{"formula": "trigonal YGe₂SbTe₅", "sg": "P3m1, no. 156", "case": "+1.6% uniaxial strain along [0001]", "xc": "rev-vdW-DF2", "mean ε_trans [%]": -0.400}
{"formula": "tetragonal Bi₂O₂Se", "sg": "I4/mmm, no. 139", "case": "+4.5% uniaxial strain along [001]", "xc": "DFT (PBEsol)", "mean ε_trans [%]": -0.792}